DFT results

Ru4CoAl5(1 1 0) (P4/mmm), 4.2 Å thick layer
functional: DFT-r2SCAN
D(E) averaged from about 0.2 eV below to about 0.2 eV above E_F: 0.704 states/eV per atom
DOS spin polarization near E_F: -19.12 %
maximum site-projected spin moment: 1.805 μ_B

InGa4P2N2Sb (Cm)
functional: PET-OMat-S (machine-learned potential)
polycrystalline longitudinal elastic wave velocity v_l: 5.198 km s⁻¹
polycrystalline transverse sound velocity: 2.968 km s⁻¹
Debye temperature (elastic): 367.4 K